Calculations on KSi (I41/acd) with r²SCAN yield a ΔHf of -0.13 eV/atom.
With r2SCAN+rVV10, we obtain for Ag₂ScCl₅ (Cmcm) an effective mass of electrons along the crystallographic a axis of 1.5 mₑ, an electron m* (∥ b) of 8.4 mₑ and a c-axis electron effective mass of 24 mₑ.
Calculations on ZrCu₂ (P6/mmm) with r²SCAN yield a Zr 4d orbital occupancy per atom of 3.4, an EF-referenced center of mass of the occupied Zr 4d partial DOS of -2.17 eV, a Cu 3d orbital occupancy per atom of 9.7 and an EF-referenced center of mass of the occupied Cu 3d partial DOS of -3.28 eV.
With r²SCAN, we obtain for CrNiIr₂ (I4/mmm) a Fermi-level DOS including spin-orbit effects of 0.95 per eV per atom and a SOC-corrected cohesive energy of 5.32 eV/atom.
With r²SCAN, we obtain for Y4GaC2S (P-6m2) a product of resistivity and electron mean free path along the least favourable axis of 239 ×10⁻¹⁶ Ω m² and a current spin polarization of 0.0 %.
With r²SCAN, we obtain for NbMnSi (P-62m) a maximum local spin magnetic moment μ_spin within a sphere of 2.82 μB.
Calculations on YRu₄Ge₆ (I4̄2m) with r²SCAN yield a ΔHf of -0.43 eV/atom.
With r2SCAN+rVV10, we obtain for SrPt3Bi3 (P63/m) an absolute value of the nuclear quadrupole coupling constant of bismuth of 207 MHz and a highest Bi NQR frequency of 34.6 MHz.